First-principles data

formula & symmetry & functional & remark & formation enthalpy [eV per atom] \\
\hline
Ga$_{7}$P$_{4}$Sb$_{3}$ & No. 160 & DFT (r2SCAN) & - & -0.31 \\
MoCoIrGe & No. 216 & RPA@PBEsol & doubtful: it includes the strain energy of another functional's geometry & -0.04 \\
Sn4CdSe2Te3 & R3m & AM05 & doubtful: it includes the strain energy of another functional's geometry & -0.35 \\
PdNi$_{4}$In & No. 187 & DFT (PBEsol) & - & 0.08 \\
L12-ordered AgCu$_{3}$ & - & DFT (r2SCAN) & - & 0.09 \\
Ba$_{2}$Ru$_{4}$As$_{3}$P & No. 38 & SevenNet-l3i5 (machine-learned potential) & - & -0.78 \\
Ba$_{3}$CaTe$_{2}$Se$_{2}$ & No. 44 & DFT (PBEsol) & - & -1.85 \\
NbWB$_{2}$ & No. 38 & AM05 & - & -0.69 \\